Simulation summary

| Crystal | System | Functional | Nearest Ag neighbour distance from the P solute [Å] | q_Bader of the P solute [e] | Phosphorus solute atomic volume from Voronoi analysis [Å³] |
|---|---|---|---|---|---|
| grain-boundary P in fcc Ag, S11 (113)[1-10] symmetric tilt boundary | most stable site, one solute atom per 0.70 nm² | DFT (r2SCAN) | 2.67 | -0.47 | 17.2 |